{"formula": "Sc2Sr3O5I2", "sg": "Cmcm, no. 63", "xc": "r2SCAN", "mass per unit volume [g/cm3]": 4.68, "E_hull (compound itself excluded from the hull) [meV/atom]": 2, "cohesive energy of the solid [eV per atom]": 5.64}
{"formula": "ZnThP2", "sg": "P3m1, no. 156", "xc": "r2SCAN", "magnetization M [μB per atom]": 0.0}
{"formula": "Ti2H", "sg": "Pmmm, no. 47", "xc": "r2SCAN", "remark": "the magnetic order is undecided", "max. atomic moment [μ_B]": 0.28, "μ0M [T]": 0.00, "Fermi-level spin polarization magnitude [%]": 0.0}
{"formula": "W4CsS8", "sg": "P-1, no. 2", "xc": "r2SCAN+rVV10, from the Fermi surface", "direction-averaged plasma frequency [eV]": 1.54}
{"formula": "InAlSiO4", "sg": "Pnma", "xc": "r2SCAN+rVV10", "formation energy per atom [eV per atom]": -2.7}
{"formula": "Cs3OF", "sg": "R-3, no. 148", "xc": "r2SCAN", "magnetization M [μB per atom]": 0.0}
{"formula": "Zn4B6O13", "sg": "I-43m, no. 217", "xc": "r2SCAN+rVV10", "magnetization M [μB per atom]": 0.0}
{"formula": "NaKRb", "sg": "P4/nmm, no. 129", "xc": "vdW-DF3-opt2", "mass per unit volume [g/cm3]": 1.24, "E_hull (compound itself excluded from the hull) [meV/atom]": 50, "density of states at the Fermi energy [per eV per atom]": 0.76}
{"formula": "Li3PdH3", "sg": "P4/mmm", "xc": "r2SCAN", "electrical resistivity at 300 K [μΩ·cm]": 16}
{"formula": "corundum-type dicobalt trioxide", "xc": "HSE06", "theoretical E_gap [eV]": 3.6, "measured": "Co2O3 (phase not stated): band gap 1.8 eV (approximate value)"}
{"formula": "yttrium dicarbide (YC2)", "sg": "Cmcm, no. 63", "xc": "r2SCAN", "mass per unit volume [g/cm3]": 5.13, "cohesive energy of the solid [eV per atom]": 6.78, "density of states at the Fermi energy [per eV per atom]": 0.152, "measured": "YC2 (tetragonal, I4/mmm): density 4.53 g/cm³ (theoretical), cohesive energy 6.81 eV per atom (atomization energy from thermochemical data at 298 K)"}
{"formula": "BaRb2S2", "sg": "P-3m1, no. 164", "xc": "r2SCAN", "average volume per atom [Å3/atom]": 36}